DFT results

DFT-r2SCAN predicts that IrRhSn₄ in P4/mmm has an energy of formation of -0.4 eV per atom.
DFT (LDA) predicts that SrO₄ in C2/c has an energy of formation of -1.5 eV per atom.
DFT-r2SCAN predicts that Sc₃Zr₃Ru₃Cu₂Pt in Imm2 has an energy of formation of -0.6 eV per atom.
PET-OMat-S (machine-learned potential) gives ZnGaSn in Fmmm (remark: doubtful: it relaxed to a cell whose proportions differ from the given one's by over 8%) an energy of formation of 0.1 eV per atom.
r2SCAN+D3(BJ) gives Ti₄Zn₃ in P6/mmm an energy of formation of -0.2 eV per atom.
PET-OMat-S (machine-learned potential) gives MgHgS₂ in P4̄m2 an energy of formation of -0.8 eV per atom.
DFT-PBEsol gives Cd₃Mg₂S₅ in I4̄m2 an energy of formation of -1.0 eV per atom.
LAK gives Sc₂NiAl in P4/mmm (remark: doubtful: it includes the strain energy of another functional's geometry) an energy of formation of -0.4 eV per atom.
r2SCAN+rVV10 predicts that Zr3S2Te4 in P3m1 has an energy of formation of -1.3 eV per atom.
SevenNet-l3i5 (machine-learned potential) predicts that InGa₂Si in Pmmm (remark: doubtful: it relaxed to a cell whose proportions differ from the given one's by over 8%) has an energy of formation of 0.2 eV per atom.
TM predicts that TiGeAs in I4mm has an energy of formation of -0.6 eV per atom.
DFT-PBEsol predicts that ZrPdCu in I4mm has an energy of formation of -0.5 eV per atom.
PBEsol+SOC gives IrRuGe in P6̄2m (remark: doubtful: it includes the strain energy of another functional's geometry) an energy of formation of 0.0 eV per atom.
r2SCAN+D3(BJ) predicts that Bi₂Se₂ICl in Cm has an energy of formation of -0.7 eV per atom.
r2SCAN+D4 predicts that CdLuNO in Pmma has an energy of formation of -1.7 eV per atom.
DFT-r2SCAN predicts that GaAl₃SbAs₃ in R3m has an energy of formation of -0.5 eV per atom.
PET-MAD-S 1.6 (machine-learned potential) predicts that TaNbP2 in Pmm2 has an energy of formation of -1.1 eV per atom.
DFT-PBEsol gives MgGaScSe₂Te₂ in C2 an energy of formation of -0.8 eV per atom.
MACE-MPA-0 (machine-learned potential) gives HfTi2C3 in P3m1 (remark: doubtful) an energy of formation of -0.6 eV per atom.
DFT-r2SCAN gives AgHgAlTe₃ in Cm an energy of formation of -0.3 eV per atom.
MACE-MPA-0 (machine-learned potential) gives CuHg₂AlS₄ in I4̄2m an energy of formation of -0.5 eV per atom.
optB88-vdW gives Ga₇P₅Sb₂ in R3m (remark: doubtful: it includes the strain energy of another functional's geometry) an energy of formation of -0.3 eV per atom.
optB88-vdW gives YZnAs in P6̄m2 an energy of formation of -0.7 eV per atom.
r2SCAN+SOC predicts that Au2CdSiS4 in Pmn21 (remark: doubtful: it includes the strain energy of another functional's geometry) has an energy of formation of -0.4 eV per atom.